Calculated properties

SiO2 (amorphous, dried, strained and exposed Si, free OH: 1.4/nm²), C atom (bonded to 4 C) of intact adsorbed tBuCOOH, coverage 0.69 × 10¹⁴ cm⁻²
functional: PBEsol ΔSCF on r²SCAN+rVV10 geometries
remark: not checked against measurements; one small patch, and a learned potential made the glass; the surface is metastable, as it has a lower form; at best metastable, as a reacted form is lower
core-level C 1s binding-energy shift (relative to C bonded to 4 C in gaseous tBuCOOH): 0.67 eV